First-principles data

crystal & system & theory & remark & energy of the heaped or upright form less the flat-lying form [eV] \\
\hline
Cu(111)-supported Au5 cluster & unreacted with the surface & RPBE & the same calculation in r2SCAN+rVV10 missed its lab check; a larger cell may hold a lower, longer shape & 0.28 \\
6-atom Ta cluster on bare θ-TaN(0001), ending in Ta & unreacted with the surface & DFT-PBEsol & the same calculation in r2SCAN+rVV10 missed its lab check; a larger cell may hold a lower, longer shape & -0.26 \\
Rh(111)-supported Rh6 cluster & unreacted with the surface & RPBE & the same calculation in r2SCAN+rVV10 missed its lab check; the program warned about an electronic state; its magnetic state differs between methods & 0.96 \\
a 6-atom Pt cluster on a free monolayer of MoS2, with one top S in 16 missing & unreacted with the surface & DFT-PBEsol & the same calculation in r2SCAN+rVV10 missed its lab check; the flat form isn't level & -2.01 \\
cluster of 6 Al atoms on a single layer of 1T-PtSe₂ & unreacted with the surface & DFT-PBEsol & the same calculation in r2SCAN+rVV10 missed its lab check; a larger cell may hold a lower, longer shape; rests on an intact structure that is metastable against reacting with the surface & -0.45 \\
Ru_4 cluster on α-cristobalite SiO₂(101) (4.9 NH₂/nm²) & unreacted with the surface & HSE06+D3(BJ)//r2SCAN+rVV10 & the same calculation in r2SCAN+rVV10 missed its lab check; may include a change of the surface itself; the surface is metastable, as it has a lower form; the flat form isn't level & 0.08 \\
6-atom Ru cluster on the bare IrO₂(110) surface & unreacted with the surface & r2SCAN+rVV10 & this method missed its lab check; may include a change of the surface itself; the thin slab distorts & -0.24 \\
Au_5 on single-layer WS₂ & unreacted with the surface & DFT-PBEsol & the same calculation in r2SCAN+rVV10 missed its lab check; the program warned about an electronic state; the flat form isn't level & -0.36 \\
Bi_4 on single-layer WSe₂ & unreacted with the surface & rev-vdW-DF2 & the same calculation in r2SCAN+rVV10 missed its lab check & -1.66 \\
a 3-atom Pd cluster on bare α-Al2O3(0001) & unreacted with the surface & r2SCAN+rVV10 & this method missed its lab check; the heaped form may be barely stable, or a saddle; the flat form isn't level & 0.57 \\
a 2-atom Mo cluster on monolayer MoSe2 & unreacted with the surface & HSE06+D3(BJ)//r2SCAN+rVV10 & the same calculation in r2SCAN+rVV10 missed its lab check; rests on an intact structure that is metastable against reacting with the surface & 0.20 \\
Cu_2/Si(100)-(2×1) with each dimer capped by one NH₂ and one H, all NH₂ groups lying along one side of the row & unreacted with the surface & DFT-PBEsol & the same calculation in r2SCAN+rVV10 missed its lab check; may include a change of the surface itself; an atom lies within the surface; a much lower form may have been missed; rests on an intact structure that is metastable against reacting with the surface; the heaped form may be barely stable, or a saddle & 1.38 \\
a 4-atom Ag cluster on Pt(111) & unreacted with the surface & RPBE & the same calculation in r2SCAN+rVV10 missed its lab check & 0.40 \\
4-atom Sn cluster on the bare GaN(10-10) surface & unreacted with the surface & HSE06+D3(BJ)//r2SCAN+rVV10 & the same calculation in r2SCAN+rVV10 missed its lab check & 1.41 \\
3-atom W cluster on the bare AlN(10-10) surface & unreacted with the surface & r2SCAN+rVV10 & this method missed its lab check & 1.38 \\
Ta(110)-supported Au4 cluster & unreacted with the surface & RPBE & the same calculation in r2SCAN+rVV10 missed its lab check & 1.35 \\
Ir(111)-supported Pt4 cluster & unreacted with the surface & DFT-PBEsol & the same calculation in r2SCAN+rVV10 missed its lab check; a larger cell may hold a lower, longer shape & 0.91 \\
a 4-atom Ni cluster on bare β-Mo2N(001) & unreacted with the surface & r2SCAN+rVV10 & this method missed its lab check; the slab's magnetism may be an artefact & 1.40 \\
a 6-atom Ta cluster on bare TiN(100) & unreacted with the surface & r2SCAN+rVV10 & this method missed its lab check; a larger cell may hold a lower, longer shape; the program warned about an electronic state & 1.30 \\
3-atom Cu cluster on the bare MgO(100) surface & unreacted with the surface & DFT-PBEsol & the same calculation in r2SCAN+rVV10 missed its lab check; the flat form isn't level & -0.26 \\
Mo(110)-supported Sn4 cluster & unreacted with the surface & DFT-PBEsol & the same calculation in r2SCAN+rVV10 missed its lab check & 1.41 \\
2-atom Pt cluster on the bare ZrN(100) surface & unreacted with the surface & RPBE & the same calculation in r2SCAN+rVV10 missed its lab check; the program warned about an electronic state & 0.70 \\
W(110)-supported Rh3 cluster & unreacted with the surface & r2SCAN+rVV10 & this method missed its lab check & 3.80 \\
5-atom Al cluster on the bare, p(2×2)-reconstructed Ge(100) surface with buckled dimers & unreacted with the surface & r2SCAN+rVV10 & this method missed its lab check; a much lower form may have been missed; rests on an intact structure that is metastable against reacting with the surface; the flat form isn't level & 1.23 \\
a 5-atom Ti cluster on bare TiC(100) & unreacted with the surface & RPBE & the same calculation in r2SCAN+rVV10 missed its lab check; rests on an intact structure that is metastable against reacting with the surface; the program warned about an electronic state & 0.81 \\
6-atom Cu cluster on β-Si3N4(0001) with 6.0 Si-H and 6.0 NH per nm² & unreacted with the surface & DFT-PBEsol & the same calculation in r2SCAN+rVV10 missed its lab check; rests on an intact structure that is metastable against reacting with the surface; the flat form isn't level & -0.91 \\
a 2-atom Al cluster on bare monoclinic HfO2(-111) & unreacted with the surface & HSE06+D3(BJ)//r2SCAN+rVV10 & the same calculation in r2SCAN+rVV10 missed its lab check; the heaped form may be barely stable, or a saddle & 0.82 \\
Ag(111)-supported Pt4 cluster & unreacted with the surface & RPBE & the same calculation in r2SCAN+rVV10 missed its lab check; rests on an intact structure that is metastable against reacting with the surface & 0.73 \\
5-atom Au nanocluster on Ru(0001) with O occupying 25% of the hcp hollows in a (2×2) superstructure & unreacted with the surface & DFT-PBEsol & the same calculation in r2SCAN+rVV10 missed its lab check; a larger cell may hold a lower, longer shape & 0.26 \\
Mo_2 on single-layer MoTe₂ & unreacted with the surface & HSE06+D3(BJ)//r2SCAN+rVV10 & the same calculation in r2SCAN+rVV10 missed its lab check; rests on an intact structure that is metastable against reacting with the surface & 0.19 \\